{"formula": "Sr2HfTiO6", "sg": "Fm-3m", "xc": "DFT (PBE)", "remark": "doubtful: the cell and its end members may not have kept one structure", "enthalpy of mixing ΔH_mix from the Pm-3m end members SrTiO3 and SrHfO3 [meV atom⁻¹]": 4.534}